LDA predicts that (Al_Mg)_2(V_Mg)_1 in rock-salt MgO, 16-f.u. cell (lowest-energy configuration found, zero stress, SG I4/mmm, pseudocubic a ≤ b ≤ c, single-domain, 0 K, strain held fixed) (remark: not checked against measurements; r2SCAN+rVV10 misses the rise in permittivity seen in real (Be,Mg)O films) has a dielectric constant along a between fields of ±1 MV/cm of 17.7, a Pa(1 MV/cm) − Pa(0) of 1.48 μC cm⁻² and an energy storage density (ESD) for a field of 1 MV/cm parallel to a of 0.73 J/cm³.
PBEsol on r2SCAN geometries predicts that vacancy-mediated potassium diffusion in cubic nickel monoaluminide (NiAl) (Pm-3m, no. 221) (substituting for Al, as a complex with a vacant Al site) (remark: the same calculation in r2SCAN missed its lab check) has an extrinsic diffusion activation energy (fixed vacancy concentration) of 1.58 eV.
r2SCAN with half a core hole predicts that an O atom (neighbours Ga at 1.79 Å (which has 4 O), Ga at 1.82 Å (5 O)) in a-Ga2O3 (no defects, quench #6, broadening = 1 eV, energy calibrated to expt. ZnO peak) (remark: not checked against measurements; a learned potential made the glass) has a cross section at the 1st of 2 maxima in the O K-edge NEXAFS spectrum of 1.09 Mb and an O K-edge XAS peak cross-section (peak 2 of 2) of 0.99 Mb.
r²SCAN predicts that bismuth-doped diamond (Fd-3m, 3.12% of C sites substituted, 5.5×10²¹ cm⁻³) (periodically repeated neutral dopants, lattice constants fixed at the undoped r2SCAN values) (remark: not checked against measurements) has a calculated strain-only band gap change ΔEg on doping of -0.273 eV.
TASK gives O-vacancy defect near the interface of an amorphous ZrO2 film on amorphous Al2O3 (5.4 angstroms inside the ZrO2 (amorphous) from interface 1) (remark: one site in one model; a metastable level in HSE06; the same calculation in HSE06 missed its lab check) a thermodynamic charge-state transition energy (+1/0) measured from the valence band top of amorphous ZrO2 of 3.67 eV.
a mean-field microkinetic model on optB88-vdW//rev-vdW-DF2 (worse than guessing on published processes) gives thermal (non-plasma) ALD of MoSi2 on the Mo/Si-terminated tetragonal MoSi2(110) surface, MoBr4 first, then Si3H8 (doses: 10 Pa for 2 s then 100 Pa for 10 s, with 5 s purges) (remark: this model missed its lab check; growth from the precursor alone may be false; no growth of MoSi2; that may be false, as this functional puts deposition too far uphill) a net areal density of Mo atoms added per cycle at 100 °C of 0.00 atoms/nm², a net areal density of Si atoms added per cycle at 100 °C of 0.00 atoms/nm², a net areal density of Mo atoms added per cycle at 200 °C of 0.00 atoms/nm² and a net areal density of Si atoms added per cycle at 200 °C of 0.00 atoms/nm².
RPBE//rev-vdW-DF2 predicts that the Rh(111) surface step CH3CH2OH(a) → CH3CH2O(a) + H(a) (1.9 MeCp/nm² preadsorbed) (supercell area of 1.57 nm²) (remark: the reactant is unbound in this method, so this means little) has a transition-state energy relative to the adsorbed reactant of 0.71 eV.
HSE06 ΔSCF on r2SCAN+rVV10 geometries predicts that an O atom (bonded to H and C; donating an H bond to O) of intact adsorbed acetylacetone (enol) on OH-terminated α-Al2O3(1-102) with terminal and bridging OH densities of 4.1 and 4.1 nm⁻², respectively (areal coverage of 0.82 per square nanometer) (remark: not checked against measurements; at best metastable, as a reacted form is lower) has an O 1s core-level shift (CLS) vs. O bonded to H and C in gas-phase Hacac of -0.42 eV.
PBEsol on r2SCAN geometries predicts that an indium dopant on a molybdenum site in hexagonal molybdenum phosphide (MoP) (P-6m2, no. 187) (element-rich limits at μi = μi(pure element) or where a vacancy formation energy reaches zero, other compounds neglected) (remark: not checked against measurements) has a solution energy of In under Mo-rich conditions, relative to bulk In of 4.28 eV and a solution energy of In under P-rich conditions, relative to bulk In of 2.75 eV.
r2SCAN with a full core hole gives an O atom (neighbours Zn at 1.87 Å (which has 4 O), Zn at 1.91 Å (4 O), Zn at 2.01 Å (4 O), Zn at 2.02 Å (4 O)) in a-GaZnO (Ga:Zn = 1:5) (no defects, quench #6, broadening = 1 eV, energy calibrated to expt. ZnO peak) (remark: not checked against measurements; a learned potential made the glass) a cross section at the 1st of 2 maxima in the O K-edge NEXAFS spectrum of 1.13 Mb and an O K-edge XAS peak cross-section (peak 2 of 2) of 0.50 Mb.
HSE06 ΔSCF on r2SCAN+rVV10 geometries predicts that a surface O atom (bonded to H and Hf, and to Zn of the adsorbate; 0.2 Å above the adsorbate-free surface's top heavy atom) beside the adsorbed product of the step O-ZnEt* + H2O → O-Zn(OH)* + C2H6 (earlier: ZnEt2 binds at O-H and loses Et as C2H6) on hydroxylated (-111) surface of monoclinic HfO2 with 2.3 terminal and 2.3 bridging OH groups per nm² (areal coverage of 0.76 per square nanometer) (remark: its lab check passed, but had no case like this; the product may have lower forms) has an O 1s binding energy (referenced to the vacuum level of the adsorbate-free surface, calibrated to one measured line) of 537.42 eV and an oxygen 1s core-electron binding energy shift (ΔCEBE) from the same level in the substrate of 2.23 eV.
r²SCAN predicts that polar orthorhombic HfO2 (space group Pca2_1) with 6.25% of the cations replaced by Ba and 12.5% by Nb (zero stress, single Hf26Nb4Ba2O64 SQS, homogeneous polarization switching via Pbcm, O ions crossing the cation planes) (remark: the same calculation in r2SCAN+rVV10 missed its lab check; real films switch at far lower fields) has an intrinsic Ec from the steepest slope of the path (forward) of 14.0 MV/cm and an ideal coercive field from the steepest point of the switching energy profile, backward of 17.0 MV/cm.